| compound | symmetry | functional | theoretical band-gap energy [eV] |
|---|---|---|---|
| NiFe$_{2}$Br$_{6}$Cl$_{2}$ | P$\bar{3}$ | r2SCAN+U+rVV10 | 1.93 |